When NiRu$_3$Ga$_4$ in Pmmm, no. 47 is calculated with r²SCAN, the d$_{NN}$(Ru–Ga) is 2.50 Å and the d$_{NN}$(Ni–Ga) is 2.57 Å. When PbHgCdF$_6$ in P$\bar{3}$1c, no. 163 is calculated with r²SCAN, the formation enthalpy is -2.16 eV atom⁻¹. When Cs$_4$InCl$_5$ in I4, no. 79 is calculated with r2SCAN+rVV10, the EFG V$_{zz}$ (Cs) is -3.67 ×10²¹ V/m², the EFG asymmetry parameter η at the Cs site is 0.80, the Cs NQCC (absolute value) is 0.304 MHz, the Cs NQR frequency ν$_{NQR}$ (highest line) is 0.061 MHz, the EFG V$_{zz}$ (In) is -12.3 ×10²¹ V/m² and the EFG asymmetry parameter η at the In site is 0.00. When C$_{15}$H$_{11}$ClO in P$\bar{1}$, no. 2 is calculated with r2SCAN+rVV10, the bulk modulus B$_0$ is 13 GPa. When La$_3$Y$_4$ in I4/mmm, no. 139 is calculated with r²SCAN, the bulk modulus B$_0$ is 32 GPa. When Au$_8$InAl$_2$ in C2/m, no. 12 is calculated with r²SCAN, the d$_{NN}$(Au–Al) is 2.59 Å and the d$_{NN}$(Au–In) is 2.86 Å. We ran r²SCAN on La$_4$MgZn$_2$Ga in R$\bar{3}$m, no. 166 and found that its Zn NQCC (absolute value) is 1.12 MHz, its Zn NQR frequency ν$_{NQR}$ (highest line) is 0.336 MHz, its EFG V$_{zz}$ (Ga) is 0.26 ×10²¹ V/m², its EFG asymmetry parameter η at the Ga site is 0.00, its Ga NQCC (absolute value) is 1.07 MHz and its Ga NQR frequency ν$_{NQR}$ (highest line) is 0.536 MHz. When Zr$_4$AsTe$_5$ in C2/m, no. 12 is calculated with r2SCAN+rVV10 (remark: metallic, and in good metals electrons carry most of the heat), the ratio of bulk modulus to shear modulus is 1.49, the speed of sound (longitudinal) is 4.07 km/s, the transverse sound velocity is 2.42 km/s, the v$_m$ is 2.68 km/s, the T$_D$ is 265 K and the minimum lattice thermal conductivity is 0.55 W/(m·K). We ran r²SCAN on CePd2Ge2 in I4/mmm and found that its ε$_2$ at 0.5 eV excluding the intraband (Drude) term is 59, its ε$_2$ at 0.75 eV excluding the intraband (Drude) term is 52, its ε$_2$ at 1 eV excluding the intraband (Drude) term is 26, its ε$_2$ at 1.25 eV excluding the intraband (Drude) term is 18, its ε$_2$ at 1.5 eV excluding the intraband (Drude) term is 18 and its ε$_2$ at 2 eV excluding the intraband (Drude) term is 11. When Ba$_2$Cd in I4/mmm, no. 139 is calculated with r2SCAN+rVV10, the ε$_2$ at 3 eV excluding the intraband (Drude) term is 4.2 and the ε$_2$ at 5 eV excluding the intraband (Drude) term is 2.3. When Er$_2$Ni$_2$In in P4/mbm, no. 127 is calculated with r²SCAN, the formation enthalpy is -0.56 eV atom⁻¹. We ran r2SCAN+U on Tl$_2$AgNpCl$_8$ in P2/m, no. 10 and found that its calculated band-gap energy is 0.07 eV. We ran r²SCAN on SrMgAg$_4$Zn$_2$ in R$\bar{3}$m, no. 166 and found that its calculated band-gap energy is 0.00 eV. When Nb$_5$GaSb$_2$ in I4/mcm, no. 140 is calculated with r²SCAN, the CIELAB lightness is 78, the a* is 1, the CIE 1976 b* coordinate is 3 and the chroma C* is 3. We ran r2SCAN+rVV10 on La$_3$P in Pnma, no. 62 and found that its EFG V$_{zz}$ (P) is -1.12 ×10²¹ V/m² and its EFG asymmetry parameter η at the P site is 0.35. We ran HSE on In$_2$VF$_4$ in I4/mmm, no. 139 and found that its calculated lowest direct bandgap is 1.47 eV. When RbMnThS$_4$ in P$\bar{1}$, no. 2 is calculated with r2SCAN+rVV10, the m* of holes at 18° from the normal to (001) is 4.5 mₑ, the m$_h$* (21° from b) is 7.3 mₑ and the hole effective mass at 25 degrees from the crystallographic a direction is 10 mₑ. When Cu2InSn in Pmm2 is calculated with r²SCAN, the Sn 5s electron count per atom (filled states) is 1.6, the E$_F$-referenced center of mass of the occupied Sn 5s partial DOS is -7.44 eV, the Sn 5p electron count per atom (filled states) is 2.8 and the E$_F$-referenced center of mass of the occupied Sn 5p partial DOS is -3.43 eV. When MnZrSe$_3$ in P2$_1$/m, no. 11 is calculated with r²SCAN, the average spin moment per Mn atom including induced moments is 4.92 μ_B. We ran r²SCAN on Ba$_2$Cu$_2$TeSeF$_2$ in P4mm, no. 99 and found that its energy above the ground-state hull is 7 meV per atom, its cohesive energy is 4.49 eV atom⁻¹, its crystallographic density D$_x$ is 6.17 g/cm^3 and its spin-orbit-corrected formation energy per atom is -2.186 eV atom⁻¹. We ran r²SCAN on ScZn2In in Cmcm and found that its CIELAB lightness is 82, its a* is -3, its CIE 1976 b* coordinate is 5 and its chroma C* is 5. When AlP$_3$N$_3$Cl$_9$ in Pmn2$_1$, no. 31 is calculated with r2SCAN+rVV10, the d$_{NN}$(P–N) is 1.56 Å, the d$_{NN}$(Al–N) is 1.97 Å, the d$_{NN}$(P–Cl) is 1.97 Å and the d$_{NN}$(Al–Cl) is 2.12 Å. We ran r²SCAN on Pd4AgGa in Cmmm and found that its absorption cross section per unit volume of a small sphere in water from 400 to 700 nm is 21 μm²/μm³ and its absorption cross section per unit volume of a small sphere in water from 700 to 1350 nm is 5.0 μm²/μm³. When SrAlRuO$_6$ in P312, no. 149 is calculated with r²SCAN, the average net Bader charge per Sr atom is 1.72 e, the average net Bader charge per Al atom is 2.59 e, the average net Bader charge per Ru atom is 2.39 e and the average net Bader charge per O atom is -1.11 e.